Simulation summary

## a-InGaZnO (In:Ga:Zn = 5:1:3), O vacancy (charge +1; the missing O was bonded to 3 In and 1 Zn; nearest metals Zn at 1.8 Å, In at 2.1 Å, In at 2.2 Å, In at 2.8 Å and Zn at 3.0 Å)
hybrid DFT (HSE06) results
remark: not checked against measurements; a learned potential made the glass; it may ionize in a larger cell
energy with respect to the mean of the two adjacent charge states (positive means this state is never stable): 0.82 eV

## a-Ga-Zn-O (cation ratio Ga:Zn = 2:1), O vacancy holding one H (charge 0; as H on metal; the missing O was bonded to 2 Ga and 1 Zn; nearest metals Zn at 1.7 Å, Ga at 1.8 Å, Ga at 2.2 Å, Zn at 3.8 Å and Zn at 3.8 Å)
hybrid DFT (HSE06) results
remark: not checked against measurements; a learned potential made the glass; the structure isn't a minimum in HSE06; it may ionize in a larger cell
energy with respect to the mean of the two adjacent charge states (positive means this state is never stable): 0.62 eV

## amorphous InGaZnO4 of low density (5.24 g/cm³), O vacancy (charge +1; the missing O was bonded to 1 In, 2 Ga and 1 Zn; nearest metals Ga at 1.8 Å, Ga at 1.9 Å, In at 2.7 Å, Zn at 2.9 Å and Zn at 3.7 Å)
hybrid DFT (HSE06) results
remark: not checked against measurements; a learned potential made the glass
energy with respect to the mean of the two adjacent charge states (positive means this state is never stable): 1.93 eV